DFT results

(Y$_{x}$Gd$_{1-x}$)$_{2}$O$_{3}$ (x = 0.875) (No. 206), statistically disordered mixed crystal by DFT (r2SCAN) -> average magnitude of the local Gd spin moment (atomic spheres) 6.85 μB
Bi$_{5}$S$_{7}$ (No. 12) by r2SCAN+rVV10 -> formation energy per atom -0.37 eV atom⁻¹
W$_{2}$N (No. 194), neutral W vacancy (V$_{W}$), W-rich by DFT (r2SCAN) -> formation energy before geometry optimization 2.62 eV, change in total magnetic moment 0.0 μB
alpha-Al$_{2}$O$_{3}$, La–F complex (La$_{Al}$–F$_{O}$) by hybrid DFT (HSE06) (remark: the host may rearrange around F_O–La_Al(+3)) -> net spin magnetic moment m$_{s}$ at defect charge +3 2 μB
Al$_{3}$Hf$_{3}$N (No. 227), dilute-limit La incorporation by DFT (r2SCAN) (remark: it replaces Hf) -> enthalpy of solution at saturation 2.27 eV, volume difference relative to the pure host 13.1 Å³ per solute atom
rock-salt HfC by DFT (r2SCAN) -> bandgap calculated with spin–orbit coupling (SOC) 0.00 eV
ScInS2 (R-3m) by r2SCAN with HSE06 band edges -> n-type pinning energy below the conduction band minimum 0.75 eV
3C-SiC, migration of the Na interstitial, singly positive by hybrid DFT (HSE06) (remark: this method missed its lab check) -> E$_{mig}$ for diffusion in three dimensions 1.97 eV